{"formula": "bare Ru(0001)", "case": "surface Ru atom (bonded to 9 Ru, and to O of the adsorbate; level with the adsorbate-free surface's top heavy atom) beside intact adsorbed EtOH, coverage 0.99 per nm²", "xc": "r2SCAN on r2SCAN+rVV10 geometries", "atoms-in-molecules (AIM) charge on Ru in the ground state [e]": 0.11, "atoms-in-molecules (AIM) charge on Ru with the core vacancy present and its charge counted [e]": -0.17}